crystal & system & method & remark & result \\
\hline
gas-phase dissociative electron attachment e⁻ + SeMe(CF3) → SeMe + CF3⁻ & - & r2SCAN-D4//ωB97X-D3(BJ) & not checked against measurements & thermochemical threshold E$_{th}$(0 K) 1.11 eV \\
isolated slab of 4 cation layers cleaved from bulk rutile SnO$_{2}$ (P42/mnm) along the (110) plane & 2 by 1 cell, each surface having taken up 2 HCl for every 43 Å² & r2SCAN+rVV10 & the same calculation in HSE06 missed its lab check; sensitive to the arrangement of H; the k-mesh can miss a band edge & average bulk-referenced IP of the two surfaces 8.17 eV \\